First-principles data

orthorhombic CaCu₂As₂ in Cmme, substitutional Zn on the Cu site (5-fold site), 1/12 substitution
functional: hybrid DFT (HSE06)
electronic density of states near the Fermi level (within about 0.4 eV): 0.201 states/eV per atom

tetragonal Zr₅Co₂Ga in I4/mcm, substitutional Pb on the Ga site, 1/4 substitution
functional: DFT-PBEsol
electronic density of states near the Fermi level (within about 0.4 eV): 1.214 states/eV per atom

monoclinic Sn₅Ge₇ in P2, neutral Ge vacancy (site 4 of 4), supercell of 24 atoms
functional: MS0
electronic density of states near the Fermi level (within about 0.4 eV): 0.252 states/eV per atom

rhombohedral Au₁₂InSi in R3̄
functional: DFT (r2SCAN)
remark: doubtful: it relaxed to a cell whose proportions differ from the given one's by over 8%
electronic density of states near the Fermi level (within about 0.4 eV): 0.265 states/eV per atom

rhombohedral Zr₂Ta₃C₅ in R3̄m, substitutional O on the C site (site 3 of 3), 20% O-doped
functional: HSE12s
electronic density of states near the Fermi level (within about 0.4 eV): 0.324 states/eV per atom

tetragonal Nb₅W₄ in I4/mmm
functional: DFT (r2SCAN)
electronic density of states near the Fermi level (within about 0.4 eV): 0.779 states/eV per atom

hexagonal TaMoRh₃Co₃ in P6̄m2, neutral Co vacancy, supercell of 24 atoms
functional: r2SCAN+rVV10
electronic density of states near the Fermi level (within about 0.4 eV): 0.690 states/eV per atom
spin polarization around the Fermi energy: -25.32 %
M_tot per cell: 10.06 μB
maximum local spin moment: 1.530 μB

L12 TiAl₃ in Pm3̄m, substitutional Sn on the Al site, 1/24 substitution
functional: DFT (r2SCAN)
electronic density of states near the Fermi level (within about 0.4 eV): 0.538 states/eV per atom